Ag2BaSiS4(001) slab (#23), outermost layer Ag, subsurface 2 S, from the bulk band edges; HSE06 hybrid DFT; ionization potential (IP) 5.17 eV
CdCuAgSiSe4(001) slab (#82), outermost layer Cu (out of AgCu), subsurface 2 Se, from the bulk band edges; r2SCAN meta-GGA; ionization potential (IP) 5.04 eV
TiZr3Ba4O12(110) slab (#107), outermost layer a half-occupied layer of O, subsurface Ba2Zr2O2, from the bulk band edges; r2SCAN meta-GGA; ionization potential (IP) 6.27 eV
VO (Pmmn), (010) surface, ending in VO over VO, from the bulk band edges; HSE06 hybrid DFT; ionization potential (IP) 2.55 eV